Relaxed structures from a DFT study of these cases:
- Fe on Ga's site with added H near the interface of amorphous HfO2 on amorphous InGaZnO4
- Fe on Ga's site near the interface of amorphous HfO2 on amorphous InGaZnO4

They can include metastable forms and reference structures, such as a clean host or a free molecule. Learned potentials proposed many of the starting structures, and made any amorphous part.

A periodic cell (FeGa19HHf40In20O160Zn20, charge +2, net moment 4 μB), relaxed in r2SCAN:
261
Lattice="11 0 0 0 11 0 0 0 26.3517" pbc="T T T"
O 7.875 1.064 0.068
O 6.049 8.436 0.082
In 1.709 9.357 0.234
O 4.409 5.707 0.414
O 5.184 0.121 0.47
O 3.433 8.306 0.635
Ga 0.886 4.357 0.713
In 9.547 2.171 0.87
O 10.4 5.622 0.889
Zn 5.214 2.046 0.962
O 0.212 7.983 1.141
Zn 6.991 7.531 1.538
O 7.647 9.785 1.529
O 7.2 5.466 1.621
In 4.854 9.59 1.803
In 1.897 1.075 1.909
In 9.706 9.54 1.871
O 0.751 10.315 1.886
O 0.763 2.868 1.993
O 1.859 5.391 1.992
Zn 7.254 0.606 2.061
In 3.618 6.656 2.095
O 3.666 2.215 2.215
Ga 9.005 5.531 2.222
O 8.764 7.457 2.341
O 6.557 2.442 2.38
Ga 0.664 6.798 2.503
O 9.231 3.696 2.616
O 9.21 0.94 2.685
Zn 6.119 4.259 2.687
O 5.346 7.75 2.728
O 3.229 10.492 2.825
Zn 2.98 3.849 2.907
O 2.019 7.841 3.166
O 5.87 10.851 3.422
O 4.569 5.002 3.507
Ga 1.687 9.646 3.591
Zn 4.279 0.983 3.697
O 10.475 5.949 3.659
Zn 8.123 2.489 3.763
In 0.102 3.86 3.787
O 10.259 9.292 3.955
O 1.218 0.616 4.109
O 7.692 5.876 4.509
In 9.07 7.591 4.533
In 10.17 0.38 4.584
O 2.01 4.035 4.59
In 5.789 6.953 4.593
Ga 6.808 10.279 4.872
O 3.739 6.87 5.14
O 7.159 8.522 5.053
O 10.221 2.635 5.198
O 6.909 3.111 5.16
O 8.169 0.521 5.283
O 3.748 1.744 5.398
O 2.121 9.478 5.474
In 3.62 4.819 5.609
Ga 7.306 4.723 5.896
In 2.006 0.661 6.082
Zn 5.438 2.152 6.056
O 5.659 5.486 6.335
Ga 2.987 8.055 6.253
O 5.949 0.028 6.376
O 9.844 7.532 6.503
O 10.948 10.74 6.508
Zn 0.326 8.806 6.737
Ga 10.617 3.069 6.938
Ga 7.719 0.976 7.058
O 4.556 8.479 7.237
O 8.327 4.891 7.432
O 1.716 7.456 7.431
O 0.048 4.774 7.456
O 0.974 1.933 7.625
O 3.236 4.504 7.637
Ga 9.74 6.108 7.611
Ga 4.83 10.249 7.561
O 6.428 2.208 7.742
O 9.164 2.167 7.746
Zn 5.584 6.856 7.696
O 3.105 10.867 7.784
Zn 1.696 5.633 8.115
O 8.378 10.628 8.149
In 10.349 0.405 8.421
O 7.183 7.222 8.709
In 7.802 3.442 8.932
O 0.526 9.561 8.872
H 4.032 8.482 9.018
Zn 1.998 2.302 9.162
In 7.581 9.13 9.249
Ga 2.268 10.061 9.236
O 5.661 10.457 9.225
Ga 4.175 4.524 9.29
O 4.494 6.434 9.325
Zn 5.491 1.51 9.427
O 10.246 6.683 9.363
O 3.897 2.662 9.599
O 3.573 8.809 9.831
O 6.066 4.441 9.994
O 2.347 5.373 10.14
Ga 10.871 8.338 10.105
O 7.155 1.949 10.314
O 2.192 0.402 10.415
O 10.104 0.95 10.391
O 8.953 3.973 10.639
In 6.322 6.519 10.568
Ga 3.083 7.045 10.643
O 9.229 9.031 10.627
Ga 9.595 5.691 10.803
O 1.343 2.744 10.949
O 6.368 8.727 11.03
O 1.419 7.959 11.095
Fe 5.064 10.008 11.065
In 8.351 0.648 11.367
O 5.055 0.728 11.393
Zn 0.614 0.57 11.573
In 3.322 1.874 11.619
O 8.162 6.474 11.629
Zn 6.814 3.353 11.724
Ga 1.662 4.398 11.677
O 10.971 5.216 11.917
O 4.513 6.775 11.947
O 3.474 3.941 12.151
In 9.868 3.224 12.49
O 0.144 9.889 12.531
In 8.634 8.473 12.628
O 4.319 9.538 12.58
O 7.961 2.161 12.892
Ga 4.458 5.213 12.926
Ga 1.025 8.318 12.989
O 7.905 10.482 12.973
O 6.195 4.554 13.123
O 10.8 1.528 13.175
O 2.67 0.972 13.361
O 2.002 6.668 13.435
O 10.383 7.46 13.399
Zn 5.481 8.177 13.359
O 1.148 3.884 13.582
Zn 7.762 5.81 13.747
O 7.196 7.64 13.826
O 9.372 4.601 14
Zn 10.334 10.721 14.004
Hf 0.211 5.699 14.159
Zn 3.322 10.284 14.171
Hf 1.438 2.096 14.495
Hf 7.403 0.962 14.608
O 4.272 5.525 14.743
O 1.884 8.884 14.653
O 5.645 2.258 15.037
O 4.653 8.311 15.142
Hf 2.984 7.126 15.254
O 8.964 10.879 15.344
Hf 5.681 4.226 15.413
O 0.668 0.308 15.501
O 8.404 2.353 15.719
O 7.34 5.22 15.688
O 6.074 10.834 15.692
O 2.877 2.627 15.839
O 1.633 5.654 15.816
O 0.072 2.78 15.912
O 10.181 6.011 15.922
O 3.356 10.728 16.061
Hf 9.183 4.253 16.216
Hf 4.53 1.269 16.52
Hf 9.977 1.158 16.57
Hf 5.81 9.026 16.705
Hf 1.301 9.743 16.73
O 7.504 8.085 16.895
O 2.389 7.878 17.085
O 10.8 8.264 17.11
O 5.37 4.243 17.322
Hf 1.774 3.359 17.491
Hf 0.59 6.415 17.45
O 10.887 4.334 17.64
O 5.049 7.377 17.772
O 10.498 10.612 17.802
O 5.857 1.458 18.018
O 8.299 4.616 17.964
Hf 6.754 6.107 18.12
Hf 9.034 8.766 18.121
O 9.339 1.995 18.288
O 3.473 2.271 18.252
O 2.248 10.271 18.343
O 2.116 5.154 18.538
O 5.13 9.89 18.476
O 7.988 10.432 18.542
O 1.03 1.992 18.665
Hf 3.555 8.495 18.985
Hf 5.224 3.204 19.148
O 8.116 7.189 19.165
Hf 9.845 3.789 19.313
O 10.591 6.122 19.306
Hf 9.68 0.431 19.637
O 1.669 7.772 19.647
Hf 6.325 0.244 19.729
Hf 2.567 0.848 19.681
O 5.842 5.297 19.662
O 9.983 8.932 19.954
O 6.855 2.497 20.146
O 4.571 1.274 20.353
Hf 1.399 5.772 20.371
O 8.645 4.788 20.538
O 0.524 0.168 20.604
O 4.286 7.587 20.604
O 3.018 9.921 20.584
O 0.442 4.039 20.719
O 9.703 2.21 20.754
O 4.171 3.833 20.773
O 8.119 0.176 20.911
Hf 9.267 6.705 20.895
Hf 0.802 9.121 21.016
O 2.281 1.998 21.376
O 5.993 9.927 21.416
Hf 4.69 5.723 21.564
Hf 7.541 3.536 21.72
O 0.177 7.031 21.73
O 7.906 7.839 21.831
Hf 0.393 2.239 21.869
O 2.568 5.948 21.973
Hf 4.192 9.24 22.228
Hf 4.135 2.341 22.309
O 6.531 5.211 22.258
Hf 7.91 9.785 22.381
O 2.087 8.698 22.579
O 10.075 9.557 22.558
O 4.04 0.235 22.822
O 6.17 2.423 22.866
O 8.982 5.67 22.856
O 5.091 7.401 23.057
O 8.722 2.906 23.241
O 4.164 4.295 23.191
Hf 1.546 6.974 23.439
O 0.62 0.82 23.45
O 0.422 3.403 23.512
Hf 7.272 6.733 23.533
O 8.522 0.124 24.015
O 7.269 8.767 24.102
O 3.271 2.129 24.288
Hf 9.715 4.422 24.323
Hf 10.409 10.421 24.36
O 3.97 9.278 24.477
O 6.127 0.31 24.563
Hf 7.318 1.999 24.566
O 0.114 6.027 24.591
O 2.967 6.349 24.693
O 5.903 5.86 24.847
Hf 4.131 0.249 24.852
O 0.625 8.637 24.881
Hf 1.214 2.072 25
Hf 4.012 4.353 25.156
O 8.498 6.36 25.26
Hf 4.596 7.441 25.262
O 8.268 3.6 25.6
O 5.587 3.079 25.707
Hf 7.295 10.033 25.773
O 10.803 0.811 25.922
O 10.763 3.357 25.919
Hf 10.174 7.274 25.859
O 9.315 9.253 25.902
O 2.277 3.698 26.012
O 2.391 0.406 26.12
Zn 6.91 4.869 26.165

A periodic cell (FeGa19HHf40In20O160Zn20, charge +3, net moment 3 μB), relaxed in r2SCAN:
261
Lattice="11 0 0 0 11 0 0 0 26.3517" pbc="T T T"
O 7.802 0.99 0.129
O 6.016 8.384 0.137
In 1.686 9.305 0.221
O 4.345 5.701 0.432
O 5.157 0.077 0.466
Ga 0.836 4.343 0.727
O 3.397 8.258 0.666
In 9.479 2.188 0.89
O 10.329 5.589 0.892
Zn 5.162 2.03 0.978
O 0.182 7.954 1.129
Zn 6.925 7.447 1.594
O 7.56 9.795 1.589
O 7.14 5.401 1.713
In 4.8 9.544 1.803
In 1.85 1.046 1.895
In 9.688 9.568 1.852
O 0.744 10.283 1.867
Zn 7.197 0.604 2.038
O 0.719 2.842 1.994
O 1.804 5.364 2.008
O 3.626 2.157 2.196
Ga 8.964 5.51 2.249
In 3.614 6.583 2.197
O 6.606 2.401 2.316
O 8.731 7.473 2.267
Ga 0.639 6.788 2.492
O 9.195 0.842 2.64
O 9.198 3.662 2.658
O 5.327 7.74 2.788
O 3.218 10.454 2.846
Zn 2.918 3.776 2.903
Zn 6.187 4.175 2.952
O 1.984 7.825 3.154
O 5.875 10.9 3.394
O 4.494 4.864 3.475
O 10.419 5.955 3.638
Ga 1.652 9.619 3.588
Zn 4.223 0.954 3.699
In 0.085 3.86 3.793
Zn 8.185 2.422 3.871
O 10.275 9.287 3.92
O 1.226 0.596 4.101
O 7.664 5.975 4.508
In 9.096 7.61 4.528
In 10.193 0.355 4.591
O 1.972 3.983 4.602
In 5.775 7.147 4.741
Ga 6.829 10.369 4.86
O 6.769 3.259 4.987
O 3.675 6.803 4.989
O 7.254 8.635 5.001
O 8.167 0.662 5.236
O 10.177 2.616 5.179
O 3.755 1.728 5.391
O 2.09 9.43 5.464
In 3.642 4.778 5.559
Ga 7.282 4.79 5.871
In 2.039 0.616 6.091
Zn 5.443 2.154 6.057
Ga 3.01 7.995 6.166
O 5.654 5.562 6.309
O 5.994 0.058 6.384
O 9.902 7.531 6.489
O 10.967 10.729 6.493
O 4.759 8.453 6.784
Zn 0.403 8.788 6.755
Ga 10.636 3.04 6.92
Ga 7.761 0.975 7.08
O 0.093 4.75 7.384
O 8.375 4.847 7.356
O 1.82 7.415 7.427
Ga 4.886 10.121 7.517
O 1.005 1.912 7.604
O 3.297 4.441 7.586
Ga 9.782 6.077 7.561
O 6.482 2.247 7.695
Zn 5.611 6.922 7.705
O 3.187 10.783 7.747
O 9.203 2.151 7.768
Zn 1.752 5.573 8.063
O 8.472 10.6 8.084
In 10.432 0.386 8.431
O 7.276 7.164 8.652
O 0.645 9.539 8.828
In 7.83 3.459 8.922
Zn 2.037 2.287 9.147
O 5.792 10.419 9.124
O 4.562 6.426 9.235
In 7.749 9.057 9.16
Ga 4.224 4.52 9.258
O 10.323 6.628 9.306
Ga 2.408 10.019 9.268
Zn 5.507 1.48 9.375
O 3.946 2.652 9.583
O 6.127 4.461 9.976
Ga 0.003 8.268 10.02
O 3.692 8.918 9.969
O 2.433 5.387 10.059
O 2.156 0.46 10.33
O 7.132 1.962 10.316
O 10.102 0.936 10.392
Ga 3.193 7.13 10.446
O 9.382 8.997 10.549
O 9.015 3.949 10.616
In 6.37 6.542 10.558
Ga 9.672 5.666 10.768
O 1.397 2.772 10.938
O 6.526 8.715 10.91
Fe 5.16 9.882 10.882
O 1.48 7.896 11.078
O 5.002 0.582 11.271
In 8.328 0.648 11.339
Zn 0.622 0.513 11.52
In 3.357 1.845 11.6
Ga 1.774 4.433 11.604
O 8.247 6.467 11.586
Zn 6.871 3.392 11.711
O 4.516 6.822 11.835
O 0.059 5.206 11.884
O 3.579 3.962 12.108
In 9.988 3.217 12.442
H 4.501 8.404 12.531
In 8.874 8.477 12.552
O 4.63 9.388 12.642
O 0.231 9.864 12.558
O 8.08 2.164 12.874
Ga 4.476 5.329 12.888
O 7.968 10.453 12.948
Ga 1.153 8.302 12.989
O 10.973 1.539 13.149
O 6.225 4.597 13.09
O 2.873 0.935 13.434
O 10.535 7.429 13.387
O 1.296 3.919 13.533
O 2.121 6.721 13.537
Zn 7.822 5.856 13.648
O 7.46 7.711 13.796
O 9.439 4.61 13.956
Zn 6.235 9.088 13.96
Zn 10.601 10.761 14.072
Hf 0.312 5.672 14.152
Hf 1.567 2.14 14.433
Zn 3.417 10.258 14.356
Hf 7.624 0.995 14.608
O 4.311 5.545 14.728
O 1.928 8.941 14.76
O 5.829 2.207 15.072
O 4.662 8.39 15.151
Hf 5.729 4.23 15.315
O 6.515 10.48 15.349
O 9.249 0.041 15.351
Hf 3.066 7.135 15.36
O 0.888 0.353 15.609
O 7.328 5.292 15.627
O 8.569 2.424 15.774
O 2.961 2.755 15.807
O 0.251 2.873 15.833
O 1.677 5.596 15.885
O 10.227 6.047 15.868
Hf 9.134 4.362 16.165
O 3.997 10.768 16.168
Hf 4.535 1.575 16.59
Hf 10.191 1.315 16.683
Hf 5.631 9.213 16.804
Hf 1.079 9.658 16.798
O 7.306 8.11 17.006
O 2.218 7.856 17.133
O 5.326 4.103 17.218
O 10.623 8.23 17.17
Hf 1.749 3.45 17.403
Hf 0.522 6.408 17.456
O 10.788 4.318 17.629
O 4.836 7.439 17.693
O 10.398 10.604 17.84
O 8.216 4.721 17.925
O 5.818 1.439 18.067
Hf 6.682 6.206 18.072
Hf 8.884 8.789 18.169
O 2.231 10.268 18.242
O 0.971 1.885 18.346
O 9.268 2.006 18.348
O 3.407 2.389 18.294
O 2.017 5.193 18.57
O 7.859 10.457 18.614
O 5.055 9.856 18.683
Hf 3.421 8.495 19.008
Hf 5.181 3.277 19.18
O 7.992 7.211 19.215
Hf 9.715 3.834 19.308
O 10.483 6.112 19.315
Hf 2.46 0.854 19.628
O 5.691 5.354 19.57
Hf 9.521 0.452 19.674
O 1.537 7.8 19.692
Hf 6.202 0.237 19.826
O 9.859 8.93 19.997
O 6.769 2.547 20.202
O 4.465 1.284 20.366
Hf 1.281 5.78 20.39
O 8.508 4.818 20.52
O 0.408 0.214 20.558
O 4.162 7.615 20.645
O 2.854 9.957 20.59
O 0.354 4.009 20.665
O 9.566 2.253 20.808
O 4.1 3.856 20.788
Hf 9.168 6.711 20.91
O 8.003 0.195 20.994
Hf 0.681 9.154 21.056
O 2.177 2.015 21.322
O 5.897 9.915 21.504
Hf 4.582 5.74 21.576
Hf 7.501 3.549 21.773
O 0.063 7.019 21.764
Hf 0.292 2.243 21.872
O 7.83 7.828 21.886
O 2.461 5.942 21.989
O 6.424 5.215 22.235
Hf 4.073 9.224 22.248
Hf 4.034 2.344 22.299
Hf 7.814 9.774 22.435
O 1.982 8.695 22.602
O 9.997 9.577 22.579
O 3.926 0.226 22.829
O 6.08 2.432 22.896
O 8.86 5.582 22.862
O 4.999 7.38 23.087
O 4.065 4.296 23.198
O 8.621 2.881 23.332
O 0.533 0.813 23.451
O 0.328 3.403 23.513
Hf 1.447 6.964 23.459
Hf 7.175 6.69 23.551
O 8.434 0.086 24.08
O 7.182 8.723 24.146
O 3.185 2.126 24.279
Hf 9.614 4.412 24.389
Hf 10.339 10.419 24.395
O 3.89 9.262 24.509
O 6.049 0.284 24.552
Hf 7.194 1.997 24.594
O 0.013 6.024 24.607
O 2.883 6.343 24.713
Hf 4.047 0.242 24.848
O 5.825 5.808 24.872
O 0.527 8.629 24.898
Hf 1.136 2.072 24.994
Hf 3.939 4.343 25.161
O 8.42 6.295 25.274
Hf 4.517 7.406 25.301
O 5.509 3.038 25.706
O 8.188 3.543 25.705
Hf 7.193 10.002 25.775
O 10.724 0.814 25.935
O 10.704 3.351 25.929
Hf 10.08 7.256 25.896
O 2.213 3.683 26.016
O 9.226 9.242 25.966
O 2.325 0.384 26.11
Zn 6.805 4.831 26.248

A periodic cell (FeGa19HHf40In20O160Zn20, charge +1, net moment 5 μB), relaxed in r2SCAN:
261
Lattice="11 0 0 0 11 0 0 0 26.3517" pbc="T T T"
O 7.813 1.04 0.058
O 6.006 8.392 0.114
In 1.693 9.314 0.223
O 4.342 5.706 0.437
O 5.147 0.078 0.453
Ga 0.837 4.343 0.722
O 3.401 8.265 0.674
In 9.468 2.181 0.879
O 10.341 5.597 0.896
Zn 5.206 2.015 0.991
O 0.194 7.962 1.116
O 7.593 9.771 1.54
Zn 6.966 7.529 1.606
O 7.157 5.447 1.705
In 4.815 9.562 1.816
O 0.726 10.297 1.844
In 1.86 1.046 1.897
In 9.675 9.579 1.855
O 0.741 2.852 1.99
O 1.818 5.369 1.99
Zn 7.238 0.592 2.068
O 3.638 2.154 2.19
In 3.619 6.599 2.215
O 6.602 2.423 2.341
Ga 8.969 5.522 2.261
O 8.779 7.471 2.301
Ga 0.636 6.779 2.474
O 9.236 0.862 2.63
O 9.206 3.67 2.656
O 5.34 7.75 2.79
O 3.189 10.447 2.828
Zn 2.921 3.774 2.888
Zn 6.165 4.206 2.874
O 1.972 7.825 3.146
O 5.831 10.861 3.403
O 4.49 4.872 3.456
O 10.448 5.942 3.649
Ga 1.609 9.617 3.576
Zn 4.217 0.945 3.703
Zn 8.125 2.444 3.826
In 0.095 3.859 3.791
O 10.329 9.308 3.923
O 1.235 0.611 4.091
O 7.685 5.993 4.516
In 9.129 7.622 4.517
In 10.199 0.396 4.578
O 1.988 3.995 4.593
In 5.799 7.179 4.746
Ga 6.839 10.384 4.834
O 6.779 3.266 5.027
O 3.685 6.805 4.96
O 7.293 8.656 4.995
O 8.177 0.683 5.212
O 10.226 2.619 5.193
O 3.752 1.738 5.391
O 2.071 9.421 5.45
In 3.666 4.781 5.54
Ga 7.291 4.807 5.87
In 2.041 0.623 6.081
Zn 5.443 2.164 6.066
Ga 3.016 7.996 6.135
O 6 0.094 6.336
O 5.664 5.593 6.305
O 9.942 7.535 6.47
O 10.978 10.755 6.481
O 4.775 8.463 6.725
Zn 0.424 8.807 6.737
Ga 10.675 3.039 6.93
Ga 7.769 0.994 7.064
O 0.119 4.756 7.375
O 8.376 4.894 7.365
O 1.853 7.41 7.421
Ga 9.814 6.085 7.542
Ga 4.909 10.137 7.464
O 1.039 1.916 7.626
O 3.332 4.434 7.57
O 6.495 2.256 7.698
Zn 5.593 6.946 7.709
O 3.186 10.746 7.702
O 9.223 2.168 7.755
Zn 1.787 5.563 8.05
O 8.487 10.613 8.06
In 10.44 0.392 8.421
O 7.223 7.242 8.682
O 0.663 9.544 8.809
In 7.839 3.478 8.907
O 5.789 10.409 9.047
Zn 2.106 2.231 9.166
Ga 4.252 4.499 9.25
O 4.55 6.408 9.232
In 7.668 9.148 9.203
Ga 2.434 9.995 9.24
O 10.323 6.642 9.287
Zn 5.551 1.396 9.417
O 4.004 2.639 9.576
O 6.145 4.475 10.008
Ga 10.994 8.287 10.001
O 3.676 8.876 9.986
O 2.425 5.338 10.058
O 2.274 0.441 10.315
O 7.206 1.962 10.272
O 10.161 0.928 10.387
Ga 3.163 7.092 10.441
O 9.109 3.933 10.541
O 9.39 9.015 10.537
In 6.354 6.6 10.57
Ga 9.696 5.661 10.736
O 1.44 2.702 10.969
Fe 5.064 9.851 10.967
O 1.448 7.852 11.056
O 6.635 8.776 11.059
In 8.367 0.648 11.314
O 5.158 0.649 11.394
Zn 0.718 0.616 11.513
In 3.474 1.829 11.622
Ga 1.762 4.382 11.616
O 8.242 6.398 11.572
Zn 6.769 3.327 11.692
O 4.492 6.802 11.833
O 0.06 5.203 11.885
O 3.57 3.946 12.12
In 9.91 3.227 12.428
In 8.706 8.413 12.463
O 0.456 9.974 12.576
H 4.219 8.405 12.704
O 4.417 9.357 12.848
O 8.004 2.156 12.862
Ga 4.47 5.311 12.886
Ga 1.122 8.318 12.956
O 8.29 10.49 12.983
O 6.197 4.55 13.102
O 10.885 1.567 13.166
O 10.479 7.479 13.34
O 2.822 0.993 13.434
O 2.076 6.755 13.529
O 1.269 3.938 13.556
Zn 7.785 5.802 13.65
O 7.361 7.644 13.774
O 9.414 4.609 13.95
Zn 10.385 10.727 13.916
Zn 6.053 8.922 14.014
Hf 0.27 5.701 14.124
Zn 3.309 10.309 14.328
Hf 1.489 2.134 14.432
Hf 7.595 0.958 14.595
O 4.269 5.509 14.722
O 1.921 8.925 14.834
O 5.791 2.181 15.087
Hf 5.702 4.208 15.323
O 4.695 8.232 15.333
O 6.497 10.408 15.27
Hf 3.016 7.118 15.365
O 9.212 10.998 15.382
O 0.859 0.363 15.624
O 7.318 5.245 15.628
O 8.53 2.393 15.752
O 2.898 2.725 15.825
O 0.18 2.882 15.855
O 1.641 5.601 15.873
O 10.2 6.034 15.862
O 4.006 10.74 16.129
Hf 9.137 4.324 16.169
Hf 4.488 1.555 16.587
Hf 10.159 1.273 16.657
Hf 5.66 9.208 16.84
Hf 1.092 9.656 16.78
O 7.333 8.101 17
O 5.288 4.099 17.226
O 2.24 7.827 17.173
O 10.634 8.226 17.159
Hf 1.719 3.431 17.422
Hf 0.511 6.401 17.457
O 10.786 4.331 17.645
O 10.394 10.592 17.848
O 8.221 4.698 17.927
O 4.915 7.449 17.853
O 5.797 1.432 18.05
Hf 6.678 6.208 18.104
Hf 8.897 8.786 18.166
O 2.239 10.274 18.232
O 9.261 2.002 18.331
O 3.389 2.377 18.304
O 0.952 1.891 18.396
O 2.012 5.185 18.571
O 7.848 10.447 18.594
O 5.04 9.885 18.694
Hf 3.43 8.495 19.031
Hf 5.167 3.265 19.18
O 7.999 7.21 19.225
Hf 9.707 3.825 19.31
O 10.481 6.123 19.321
Hf 2.457 0.846 19.637
O 5.709 5.325 19.596
Hf 9.533 0.451 19.661
O 1.543 7.799 19.71
Hf 6.203 0.245 19.825
O 9.862 8.93 19.993
O 6.773 2.535 20.181
O 4.467 1.292 20.368
Hf 1.281 5.784 20.394
O 8.511 4.811 20.532
O 0.412 0.207 20.559
O 2.859 9.96 20.597
O 0.346 4.018 20.672
O 4.159 7.614 20.676
O 9.576 2.242 20.795
O 4.095 3.855 20.795
Hf 9.171 6.706 20.925
O 8.013 0.189 20.974
Hf 0.676 9.153 21.068
O 2.176 2.018 21.322
O 5.901 9.925 21.503
Hf 4.582 5.736 21.595
Hf 7.476 3.544 21.768
O 0.067 7.016 21.769
Hf 0.294 2.245 21.871
O 7.828 7.833 21.879
O 2.461 5.934 21.994
O 6.429 5.219 22.248
Hf 4.035 2.342 22.309
Hf 4.077 9.228 22.263
Hf 7.817 9.781 22.432
O 1.991 8.692 22.6
O 10.02 9.561 22.565
O 3.931 0.228 22.829
O 6.071 2.429 22.872
O 8.87 5.613 22.866
O 5.009 7.39 23.098
O 4.072 4.301 23.209
O 8.617 2.896 23.313
O 0.543 0.818 23.437
O 0.326 3.405 23.51
Hf 1.455 6.966 23.471
Hf 7.177 6.713 23.56
O 8.456 0.087 24.035
O 7.194 8.737 24.14
O 3.187 2.123 24.275
Hf 9.616 4.421 24.378
Hf 10.342 10.417 24.384
O 6.061 0.288 24.541
O 3.884 9.27 24.51
Hf 7.204 2.006 24.609
O 0.019 6.021 24.606
O 2.885 6.348 24.714
Hf 4.063 0.248 24.857
O 5.825 5.817 24.874
O 0.551 8.621 24.887
Hf 1.14 2.068 24.992
Hf 3.955 4.348 25.178
O 8.424 6.322 25.276
Hf 4.522 7.419 25.32
O 5.507 3.028 25.7
O 8.185 3.591 25.677
Hf 7.213 10.02 25.794
O 10.734 0.81 25.913
O 10.699 3.348 25.927
Hf 10.095 7.269 25.891
O 9.251 9.244 25.919
O 2.212 3.688 26.002
O 2.328 0.393 26.104
Zn 6.843 4.893 26.245
